Computed values

Within r²SCAN, Mo at the Al position in AlInP₂ (P4̄m2, no. 115) is found to have a distance from the Mo atom to its nearest neighbour, P (charge +1) of 2.39 Å, a displacement of the Mo atom from the lattice site (charge +1) of 0.01 Å, a distance from the Mo atom to its nearest neighbour, P (charge -1) of 2.36 Å and a displacement of the Mo atom from the lattice site (charge -1) of 0.01 Å. RuF₅* → RuF₄* + F* on the Al-terminated RuAl(100) surface with 2.8 CH₃CH(CH₂)CH₃/nm² preadsorbed (in-plane cell area 1.07 nm²) was studied in harmonic transition-state theory on r2SCAN+rVV10//rev-vdW-DF2 (remark: the same calculation in rev-vdW-DF2 missed its lab check on clean surfaces' barriers; it may split as it lands; may be too fast, as any rise to the separated fragments isn't counted), where its log10 of the forward rate constant in s⁻¹ (200 °C) equals 4.9, its log10 of the forward rate constant in s⁻¹ (300 °C) equals 6.4 and its log10 of the forward rate constant in s⁻¹ (400 °C) equals 7.4. Within PBEsol, the band of the O-H stretch of OH bonded to Ga (one mode per cell) at the reacting site before the step O-SiH3* + H2O → O-SiH2(OH)* + H2 (earlier: SiH3(NiPr2) binds at O-H and loses NiPr2 as HNiPr2) on InGaZnO₄ (amorphous, surface OH: 6.9 nm⁻²) (in-plane cell area of 1.2 nm²) (remark: not checked against measurements; one small patch, and a learned potential made the glass) is found to have an infrared intensity (per cell, field normal to the surface) of 4.3 km/mol. F at the O position paired with Y at the Zr position in m-zirconia (charge -1, spin 1/2, on the O site with 3 Zr at a mean 2.09 Å, about C1 symmetry, nucleus: Zr with 7 O at 2.08 to 2.26 Å, 3.24 Å from the atom with the most spin) was studied in DD-PBE0 on HSE06 geometries (remark: hardly checked against measurements for such a metal; the orbital term is left out, and may be large; the isotropic part lacks core polarization), where its axial ⁹¹Zr hyperfine coupling b (A∥ = a + 2b) equals -6.66 MHz. Within r²SCAN, Ti segregant at the N-terminated Rh(111)/WC-type TaN(0001) coincidence interface (area per solute 1.00 nm², supercell with 16:13 surface cells, rotation angle 13.9°, in-plane strains in TaN of 1.5% and 1.5%) (remark: not checked against measurements; an idealized interface, with no sites tried inside the TaN) is found to have a segregation energy from a substitutional site in bulk Rh (negative if bound) (most stable site) of -1.19 eV. An ordered monolayer of the alkyne C6H10 (R-C≡CH → RCC* + ½ H2, R = butyl) on bare Ir(111) (5.24 molecules per nm², 1 per cell) was studied in optB88-vdW on rev-vdW-DF2 geometries (remark: not checked against measurements; noisy by about 0.05 eV), where its work function of the uncoated surface equals 5.77 eV. Pt at the Al position in 2H-aluminum nitride (total spin moment of 2 μB in the +1 charge state and 3 μB in the 0 charge state) was studied in HSE06 (remark: from an extrapolated curve; such barriers missed their lab check, and real ones can be far lower), where its classical capture barrier from the configuration-coordinate curves (hole capture at charge 0) equals 0.37 eV. An O atom (bonded to 1 In and 3 Zn; 2.52 Å from the defect) at an O vacancy holding one H (charge -1; as H on metal; the missing O was bonded to 1 Ga and 3 Zn; nearest metals Zn at 1.7 Å, Ga at 2.1 Å, Zn at 2.5 Å, Zn at 2.8 Å and In at 2.8 Å) in amorphous In-Ga-Zn oxide (In:Ga:Zn = 2:1:2) was studied in LAK on r2SCAN geometries (remark: such values missed their lab check; a learned potential made the glass; it may ionize in a larger cell; metals trap two of the electrons, and in HSE06 such forms are almost never as stable as charge +1), where its quadrupole coupling C_Q of ¹⁷O equals 1.52 MHz.